Q: What does PBEsol give for a substitutional gold impurity at the ruthenium site (AuRu) in cubic AsMnRu2 (No. 225) (1 in 16)?
A: The ΔE_sub is 1.94 eV.

Q: What does HSE06 give for monoclinic Co3Ge8Ni5 (No. 6)?
A: The density of states within about 0.4 eV of the Fermi energy is 0.229 states/eV per atom.

Task: estimate the HSE12s result for a (010) slab of orthorhombic Nb3Pd (No. 65) (8.7 Å film).
Answer: density of states within about 0.2 eV of the Fermi energy 0.873 states/eV per atom

Q: What does r2SCAN give for a neutral Ta vacancy (site 3 of 3) in Ta5WAl2C4 (P-3m1) (48-atom cell)?
A: The avg. 1NN radial relaxation around the defect (+ outward, − inward) is 0.045 angstrom and the largest host-atom relaxation distance is 0.079 angstrom.

Task: estimate the HSE06 result for a neutral selenium-site vacancy (VSe) in cubic Na3NbSe4 (No. 217) (32-atom cell).
Answer: theoretical largest energy gap near the Fermi level 1.200 eV, theoretical energy separation between the highest filled and lowest empty states 0.494 eV, total spin magnetic moment of the cell 2 μ_B and maximum spin magnetic moment on a single atom 1.289 μ_B

Q: What does PBEsol give for a (110) slab of tetragonal Cu3FeZr4 (No. 123) (6.8 Å film)?
A: The density of states within about 0.2 eV of the Fermi energy is 1.027 states/eV per atom and the maximum spin magnetic moment on a single atom is 0.000 μ_B.

Q: What does PET-OMat-S (machine-learned potential) give for tetragonal CuZr8 (No. 139)?
A: The formation energy per atom is 0.05 eV atom⁻¹.

Q: What does vdW-DF-C09 give for a neutral nickel antisite on the magnesium site (NiMg) (site 1 of 3) in rhombohedral Mg5Ni3O8 (No. 166) (32-atom cell)?
A: The total spin magnetic moment of the cell is 14 μ_B and the maximum spin magnetic moment on a single atom is 1.533 μ_B.

Q: What does HISS give for a (101) slab of tetragonal Br2Cl4PtTl2 (No. 139) (5.7 Å film)?
A: The theoretical band-gap energy is 3.34 eV.

Q: What does r2SCAN+rVV10 give for orthorhombic MoS8TaV2 (No. 25)?
A: The density of states within about 0.4 eV of the Fermi energy is 0.321 states/eV per atom, the spin polarization P close to the Fermi level is -8.98 % and the maximum spin magnetic moment on a single atom is 0.996 μ_B.

Task: estimate the HSE06+D3(BJ) result for a substitutional germanium impurity at the arsenic site (GeAs) in triclinic As2Cl2Hg3 (No. 2) (1 in 10).
Answer: theoretical energy separation between the highest filled and lowest empty states 0.000 eV

Q: What does r2SCAN+D4 give for a (010) slab of orthorhombic Mg2RaS3 (No. 71) (5.2 Å film)?
A: The surface energy per unit area is 0.50 J/m2.

Task: estimate the TM result for a neutral phosphorus-site vacancy (VP) (site 1 of 3) in rhombohedral ordered GaP0.625Sb0.375 (No. 146) (32-atom cell, from the pure elements) (remark: doubtful: it includes the strain energy of another functional's geometry).
Answer: energy of formation 1.50 eV

Task: estimate the r2SCAN result for the (110) surface of CaAuBi (F-43m) (14.5 Å film).
Answer: average distance from each atom to its closest neighbor 2.927 angstrom, film thickness (nucleus to nucleus) 12.58 angstrom and minimum nearest-neighbour distance 2.805 angstrom

Task: estimate the PBEsol result for a (001) slab of orthorhombic Ba2CaS3 (No. 71) (13.0 Å film).
Answer: surface energy per unit area 0.66 J/m2

Q: What does HSE06 give for a substitutional phosphorus impurity at the carbon site (PC) (site 2 of 4) in monoclinic C7Hf5Ti2 (No. 12) (1 in 21)?
A: The ΔE_sub is 0.52 eV.

Task: estimate the PBEsol result for a substitutional germanium impurity at the antimony site (GeSb) (site 2 of 2) in monoclinic ordered In0.2Al0.8P0.6Sb0.4 (No. 8) (1 in 6).
Answer: theoretical largest energy gap near the Fermi level 0.536 eV and theoretical energy separation between the highest filled and lowest empty states 0.000 eV

Task: estimate the PBEsol result for a (100) slab of tetragonal Ag2CdS4Si (No. 121) (5.5 Å film).
Answer: electron affinity 3.56 eV

Q: What does HSEsol give for a (110) slab of cubic CoHfMoTi (No. 216) (6.6 Å film)?
A: The density of states within about 0.2 eV of the Fermi energy is 0.839 states/eV per atom.

Task: estimate the r2SCAN result for a (110) slab of cubic AlIr2Zn (No. 225) (10.6 Å film).
Answer: vacuum work function 5.00 eV

Q: What does r2SCAN give for a substitutional magnesium impurity at the gallium site (MgGa) (site 7 of 7) in monoclinic As3Ga7P4 (No. 8) (1 in 14)?
A: The lattice parameter along the a axis is 17.24 angstrom, the b lattice parameter is 3.906 angstrom, the c-axis lattice parameter is 9.659 angstrom, the mean dopant-site bond length (CN = 4) is 2.503 angstrom and the volumetric strain based on volume per atom is 1.205 %.

Task: estimate the HSE06 result for scheelite-type ScVO4 (I41/a).
Answer: formation energy per atom -2.97 eV atom⁻¹

Q: What does PBEsol give for monoclinic ordered Cd0.5Zn0.5S0.75Se0.25 (No. 8) (remark: doubtful)?
A: The static dielectric constant is 9.7.

Task: estimate the r2SCAN result for the (100) surface of LaPdNiSb2 (P4/nmm) (6.8 Å film).
Answer: average distance from each atom to its closest neighbor 2.673 angstrom, film thickness (nucleus to nucleus) 5.112 angstrom and minimum nearest-neighbour distance 2.432 angstrom

Task: estimate the HSE03 result for a (010) slab of monoclinic Ni3Se4Te2 (No. 12) (3.7 Å film).
Answer: vacuum work function 5.00 eV

Q: What does r2SCAN+D3(BJ)-ATM give for a (11-20) slab of trigonal ordered LiNbSe1.5S0.5 (No. 156) (3.4 Å film)?
A: The surface energy per unit area is 1.17 J/m2.

Task: estimate the r2SCAN result for the (100) surface of Zr6B2CS3 (C2/m) (7.5 Å film) (remark: doubtful).
Answer: density of states within about 0.2 eV of the Fermi energy 0.246 states/eV per atom

Q: What does r2SCAN give for tetragonal ordered CdS0.2Se0.8 (No. 119)?
A: The theoretical largest energy gap near the Fermi level is 1.104 eV and the theoretical energy separation between the highest filled and lowest empty states is 1.104 eV.

Task: estimate the LDA result for a (11-20) slab of rhombohedral Al2CuNi2 (No. 160) (5.3 Å film) (remark: doubtful: it includes the strain energy of another functional's geometry).
Answer: surface energy per unit area 1.91 J/m2

Q: What does LDA give for an ultrathin sheet of rhombohedral BrHHfS (No. 160) (2 layers)?
A: The CBM effective mass is 2.23 mₑ.

Q: What does PET-OMAD-S (machine-learned potential) give for Nb substituting for V in Ti3VC2N2 (P4/mmm) (1 in 4)?
A: The ΔE_sub is -0.20 eV.

Q: What does r2SCAN+SOC give for Zn substituting for Ir in A15 Ti3Ir (Pm-3n) (1 in 8)?
A: The density of states within about 0.4 eV of the Fermi energy is 1.221 states/eV per atom.